Formula & Symmetry & Functional & E$_{f}$ [eV/atom] \\
\hline
Ag2 Cd1 Ge1 Te4 & I$\bar{4}$2m & r2SCAN+rVV10 & -0.17 \\